Simulation summary

At the rSCAN level, InGa3N3As (space group P3m1) shows a density of states within about 0.2 eV of the Fermi level of 0.110 states/eV per atom.